compound  space group  system  theory  remark  result
niobium subnitride (Nb2N)  P-31m, No. 162  Ge interstitial (Ge_i)  r²SCAN  not checked against measurements; a lower, disordered structure isn't counted; it pushes an atom of N off its site  heat of solution of Ge from bulk germanium 4.06 eV
ruthenium monosilicide (RuSi)  Pm-3m, No. 221  Au interstitial (Au_i)  r²SCAN  not checked against measurements; it pushes an atom of Si off its site  heat of solution of Au from bulk gold 8.67 eV
tantalum(III) nitride (TaN)  P-6m2, No. 187  substitutional Zn impurity at the N site (Zn_N)  PBEsol on r2SCAN geometries  not checked against measurements; may not be converged with the cell's size  dissolution energy of Zn with bulk Zn and N2 as reference states 9.30 eV
molybdenum mononitride (MoN)  Pnma, No. 62  substitutional Ca impurity at the Mo site (Ca_Mo)  RPBE on r2SCAN geometries  not checked against measurements; the perfect host can distort, which makes this less sure  Ca impurity formation energy, referenced to bulk Ca and bulk Mo 0.01 eV
TiAlN2  I41/amd  interstitial Ga, an ordered alloy  PBEsol on r2SCAN geometries  not checked against measurements; a lower, disordered structure isn't counted  heat of solution of Ga from bulk gallium 10.68 eV
niobium(III) nitride (NbN)  P-6m2, No. 187  substitutional Sb impurity at the Nb site (Sb_Nb)  optB86b-vdW on r2SCAN geometries  not checked against measurements  Sb impurity formation energy, referenced to bulk Sb and bulk Nb 5.46 eV
interstitial Si in amorphous W2C  -  geometry-optimized from the largest cavities, site average  PBEsol on r2SCAN geometries  not checked against measurements; a learned potential made the glass; an estimate, as the glass settled further at some sites; the glass settled further at some sites  heat of solution relative to bulk Si 0.06 eV
Ti2AlC  P6_3/mmc, No. 194  Cd interstitial (Cd_i)  r²SCAN  not checked against measurements; it pushes an atom of Al off its site  heat of solution of Cd from bulk cadmium 1.55 eV
an extra Re atom in amorphous W36Si14N50  -  relaxed from the largest voids, mean over sites  RPBE on r2SCAN geometries  not checked against measurements; a learned potential made the glass; the glass settled further at some sites  heat of solution relative to bulk Re 1.48 eV
tungsten hemicarbide (W2C)  P-31m, No. 162  substitutional Be impurity at the C site (Be_C), most favorable crystallographically distinct site, rich conditions limited only by the pure elements or spontaneous vacancies, no other intermetallics or compounds included  RPBE on r2SCAN geometries  not checked against measurements  heat of solution of bulk beryllium at the W-rich limit 1.47 eV; heat of solution of bulk beryllium at the C-rich limit 1.57 eV
Ti3SiC2  P63/mmc  Pt on C's site  RPBE on r2SCAN geometries  not checked against measurements  solution energy of Pt relative to bulk Pt and diamond 4.19 eV
ZrB2  P6/mmm  interstitial Na  optB86b-vdW on r2SCAN geometries  not checked against measurements; may not be converged with the cell's size  heat of solution of Na from bulk sodium 11.39 eV
niobium disilicide (NbSi2)  P6_222, No. 180  substitutional Li impurity at the Nb site (Li_Nb), Δμi ≤ 0 and vacancy E_f ≥ 0 as the only bounds on the rich limits, no limits from other compounds  r²SCAN  not checked against measurements  heat of solution of bulk lithium at the Nb-rich limit 2.68 eV; heat of solution of bulk lithium at the Si-rich limit 1.08 eV
an extra Rh atom in amorphous LaAlO3  -  charge +1, Fermi level at mid-gap, mean over cells' lowest sites  HSE06 on r2SCAN geometries  not checked against measurements; a learned potential made the glass  solution energy relative to a free Rh atom -3.07 eV
columbium carbide (NbC)  Fm-3m, No. 225  substitutional Mg impurity at the Nb site (Mg_Nb)  PBEsol on r2SCAN geometries  not checked against measurements; the ideal crystal is unstable in this method  Mg impurity formation energy, referenced to bulk Mg and bulk Nb 2.05 eV
TiTaN2  I4_1/amd, No. 141  In interstitial (In_i), chemically ordered alloy  PBEsol on r2SCAN geometries  not checked against measurements; it pushes an atom of Ti off its site  heat of solution of In from bulk indium 13.01 eV
hafnium metal (Hf)  P6_3/mmc, No. 194  substitutional Cr dopant (Cr_Hf)  optB86b-vdW on r2SCAN geometries  not checked against measurements  heat of solution of Cr from bulk chromium 1.21 eV
Si52N56H16 supercell representing Si-rich amorphous SiN:H with 13 at% H  -  one NH3 molecule, deepest energy well in a single cell, centered 2.3 Å from the closest atom of the undisturbed matrix, with a closest H–H contact of 1.85 Å  r2SCAN on r2SCAN+rVV10 geometries  not checked against measurements; the glass is a bond-switching model; for the intact gas, which may also react with the glass  gas insertion energy E_ins (w.r.t. the free gas, negative for binding) -0.27 eV
Ta2AlC  P63/mmc  Au on C's site  PBEsol on r2SCAN geometries  not checked against measurements  solution energy of Au relative to bulk Au and diamond 8.17 eV
excess Sn atom dissolved in porous OSG (SiCOH) at two methyl groups per three Si  -  in the 0 charge state, mean over the most stable site of each cell  PBEsol on r2SCAN geometries  not checked against measurements; the glass is a bond-switching model  heat of solution relative to bulk Sn 2.31 eV; solution energy relative to a free Sn atom -1.26 eV
titanium(IV) carbide (TiC)  Fm-3m, No. 225  substitutional Fe impurity at the C site (Fe_C), Δμi ≤ 0 and vacancy E_f ≥ 0 as the only bounds on the rich limits, no limits from other compounds  optB86b-vdW on r2SCAN geometries  not checked against measurements  heat of solution of bulk iron at the Ti-rich limit 3.71 eV; heat of solution of bulk iron at the C-rich limit 4.57 eV
tantalum disilicide (TaSi2)  P6_222, No. 180  substitutional Ga impurity at the Ta site (Ga_Ta)  RPBE on r2SCAN geometries  not checked against measurements  Ga impurity formation energy, referenced to bulk Ga and bulk Ta 4.06 eV
dipalladium silicide (Pd2Si)  P-62m, No. 189  substitutional Ge impurity at the Si site (Ge_Si), most favorable crystallographically distinct site, rich conditions limited only by the pure elements or spontaneous vacancies, no other intermetallics or compounds included  PBEsol on r2SCAN geometries  not checked against measurements  heat of solution of bulk germanium at the Pd-rich limit -1.84 eV; heat of solution of bulk germanium at the Si-rich limit 0.46 eV
nickel disilicide (NiSi2)  Fm-3m, No. 225  substitutional Nb impurity at the Ni site (Nb_Ni), Δμi ≤ 0 and vacancy E_f ≥ 0 as the only bounds on the rich limits, no limits from other compounds  r²SCAN  not checked against measurements  heat of solution of bulk niobium at the Ni-rich limit 2.19 eV; heat of solution of bulk niobium at the Si-rich limit 1.86 eV
molybdenum hemicarbide (Mo2C)  Pbcn, No. 60  substitutional Y impurity at the Mo site (Y_Mo)  PBEsol on r2SCAN geometries  not checked against measurements  Y impurity formation energy, referenced to bulk Y and bulk Mo 0.71 eV
titanium (Ti)  P6_3/mmc, No. 194  substitutional Ca dopant (Ca_Ti)  r²SCAN  not checked against measurements  heat of solution of Ca from bulk calcium 2.13 eV
a-MgAl2O4  -  one N2 molecule, most stable location in one simulation box, center-to-nearest-atom distance in undisturbed glass: 2.54 Å, shortest contact: N···Mg 2.45 Å  r2SCAN on r2SCAN+rVV10 geometries  not checked against measurements; a learned potential made the glass  gas insertion energy E_ins (w.r.t. the free gas, negative for binding) 0.80 eV
trimolybdenum silicide (Mo3Si)  Pm-3n, No. 223  substitutional Sb impurity at the Si site (Sb_Si)  r²SCAN  not checked against measurements  Sb impurity formation energy, referenced to bulk Sb and bulk Si 1.96 eV
TaB2  P6/mmm  Ni on B's site  PBEsol on r2SCAN geometries  not checked against measurements  Ni impurity formation energy, referenced to bulk Ni and bulk B -0.52 eV
cobalt disilicide (CoSi2)  Fm-3m, No. 225  substitutional Ir impurity at the Si site (Ir_Si)  r²SCAN  not checked against measurements  Ir impurity formation energy, referenced to bulk Ir and bulk Si 0.74 eV
iridium(IV) oxide (IrO2)  P4_2/mnm, No. 136  substitutional In impurity at the Ir site (In_Ir), Δμi ≤ 0 and vacancy E_f ≥ 0 as the only bounds on the rich limits, no limits from other compounds  RPBE on r2SCAN geometries  not checked against measurements  heat of solution of bulk indium at the Ir-rich limit -1.42 eV; heat of solution of bulk indium at the O-rich limit -3.24 eV
amorphous Si:H at 10 at.% H concentration (cell composition H12Si108)  -  one Xe atom, most stable location in one simulation box, center-to-nearest-atom distance in undisturbed glass: 2.82 Å, shortest contact: Xe···Si 3.05 Å  PBE0-D3(BJ) on r2SCAN+rVV10 geometries  not checked against measurements; a learned potential made the glass  gas insertion energy E_ins (w.r.t. the free gas, negative for binding) 1.01 eV